crystal  space group  functional  plasma frequency [eV]  rms Fermi velocity [×10⁵ m/s]  resistivity times mean free path [×10⁻¹⁶ Ω m²]  lowest plasma frequency [eV]  highest plasma frequency [eV]  resistivity times mean free path along best axis [×10⁻¹⁶ Ω m²]
HfRh2Sn2  Pmmn, No. 59  r2SCAN meta-GGA  3.76  5.10  18.7  1.81  4.51  13.1